Computed values

monoclinic HfO2 (P21/c), C on O's site, charge +3, spin 1/2, on the O site with 3 Hf at a mean 2.08 Å, about C1 symmetry, nucleus: Hf with 6 O at 2.02 to 2.28 Å and 1 C at 2.45 Å, 2.45 Å from the atom with the most spin by DFT-HSE06 (remark: the isotropic part lacks core polarization) -> Hf-177 isotropic HFCC 60.8 MHz, b(¹⁷⁷Hf) in A∥ = a + 2b 6.84 MHz